Benchmark for K2Fe4O7 (P-31m)

Band gap. Calculations give 4.07 eV with G0W0 from HSE06, 0.42 eV with DFT (PBE), 1.29 eV with r2SCAN meta-GGA, 1.33 eV with r²SCAN+rVV10, 2.32 eV with r²SCAN+U+rVV10 and 2.33 eV with r²SCAN+U. Experiment gives 1.44 eV (optical gap, hexagonal, powder, from absorption edge at 858 nm, UV-visible diffuse reflectance).